Nd(OH)2F [#11] by HSE06 (remark: 4f levels left out) -> theoretical smallest direct gap 6.39 eV, bandgap calculated with spin–orbit coupling (SOC) 6.38 eV
Ta5Si3N [#193] by r²SCAN -> cell volume per atom 14.3 Å^3/atom
CaFe2O4-type BaDy2O4 by r2SCAN0 (remark: 4f levels left out) -> theoretical band-gap energy 5.85 eV
BaSr3Zr4O12 [Pm] by r²SCAN -> high-frequency relative permittivity 4.31, min. optical phonon freq. (Γ point) 79 cm-1, highest Γ-point phonon frequency including LO–TO splitting 791 cm-1, average polar-mode frequency ⟨ω⟩ 146 cm-1
(100)-oriented SrPtZn surface [#62] by r²SCAN -> E_vac − EF 2.26 eV
Mg2AlSbN4 [#31] by r²SCAN -> compression modulus 147 GPa
Cs2Hf3Se6 [#12] by r2SCAN+rVV10 -> transport spin polarisation Pt (negative for minority spin) 0.00 %, r.m.s. velocity on the Fermi surface 5.52 10⁵ m/s, minimum directional plasma frequency 0.64 eV, electron mean free path–resistivity product λρ_0 29.4 10⁻¹⁶ Ω m², resistivity–mean free path product along the most favorable axis 19.7 10⁻¹⁶ Ω m², worst-axis ρλ product 673.9 10⁻¹⁶ Ω m²
Mn2TaSe6 [#12] by HSE06 -> theoretical band-gap energy 0.00 eV
MgGe2O5 [#63] by HSE06 -> cell volume per atom 10.5 Å^3/atom
Zn4Te3Se [#160] by r²SCAN -> modulus of elasticity in shear 26 GPa, Young's modulus of elasticity 67 GPa
NiVO4 [C2/m] by r²SCAN (remark: without scattering by electrons or spins) -> lattice thermal conductivity along the a axis at room temperature from the Boltzmann transport equation with r2SCAN 9.96 W/(m K), b-axis lattice thermal conductivity at room temperature from the Boltzmann transport equation with r2SCAN 10.74 W/(m K), lattice thermal conductivity along [001] at room temperature obtained by solving the BTE with r2SCAN force constants 6.24 W/(m K), r2SCAN-BTE orientationally averaged lattice thermal conductivity at room temperature in the isotopically pure limit 8.85 W/(m K), largest eigenvalue of κ_lat (r2SCAN, phonon BTE, T = 300 K) 10.74 W/(m K)
Sc8TiN6 [R-3] by r²SCAN -> compression modulus 133 GPa
(101)-oriented Ti3Si surface [#86] by PBEsol -> γ_surf 2.18 J m⁻²
InGaS3 [#36] by HSE06, on the structure from r2SCAN+rVV10 -> optical dielectric constant ε∞ calculated with HSE06 5.71
(212)-oriented Fe13Ge2 surface [#2] by r²SCAN -> γ_surf 2.15 J m⁻²
Li2Sr2Nb3O10 [#139] by r2SCAN+rVV10 -> plasma energy (minimum over polarisation directions) 0.22 eV, ωp,mid/ωp,max (principal values) 1, solar absorptance αs (flat surface) 71 %, light transmittance τv of a layer of thickness 10 nm under daylight illumination 98 %, −ε′/ε″ (633 nm) 0.00, R(633 nm) 6 %
Mg2InPN4 [#31] by r²SCAN -> crystallographic density Dx 4.37 g/cm³, E_hull (compound itself excluded from the hull) 8 meV atom⁻¹, E_coh 4.41 eV atom⁻¹
ilmenite-type LiNbO3 [#148] by DD-RSH-CAM with spin-orbit coupling -> theoretical band-gap energy 6.84 eV; vs experiment: LiNbO3 (ferroelectric, R3c): optical gap 3.78 eV (direct, optical absorption)
(01-13)-oriented SnTe2 surface [#164] by r2SCAN+rVV10 -> γ_surf 0.25 J m⁻²
BaNi2F6 [#62] by r2SCAN+U -> compression modulus 76 GPa
La3SbO7 [#63] by r²SCAN -> heat of formation -3.16 eV atom⁻¹
Co2Sn3Te3 [#148] by r²SCAN -> magnetic moment per atom 0.00 μ_B/atom
AgZn2BO4 [#121] by full matrix elements in PBEsol, on HSE06's bands -> electron mobility calculated with full electron–phonon matrix elements 170 cm2/V·s
(012)-oriented C6O3N6 surface [#4] by r2SCAN+rVV10 -> γ_surf 0.15 J m⁻²